First-principles data

With r²SCAN+rVV10, we obtain for AlSiTe<sub>3</sub> [#12] (+1.5% biaxial strain in the (001) plane) (remark: without LO-TO splitting) an ω<sub>max</sub>(Γ) of 500 cm^-1.